First-principles data

## RbAlTe2 (C2/c)
r2SCAN+rVV10 results
bulk modulus B: 23 GPa

## Sr₂Ca₄Mn₅TiO₁₈ (P-3)
r2SCAN+U results
bulk modulus B: 192 GPa